optB88-vdW//rev-vdW-DF2 predicts that Ti(N(CH3)2)Cl2 adsorbed on Al-terminated Al3Ti(110) (remark: the same calculation in rev-vdW-DF2 missed its lab check) has a reaction energy of formation from solid titanium and the gases CH$_{4}$, NH$_{3}$, HCl and H$_{2}$ of -3.28 eV.